Calculated properties

ordered Cd0.4Hg0.6S0.2Se0.2Te0.6 [Cm, no. 8] / DFT-HSE06 (remark: doubtful: it includes the strain energy of another functional's geometry) / energy of mixing from Cd5SSeTe3 and Hg5SSeTe3 in the Cm structure: -3.267 meV/atom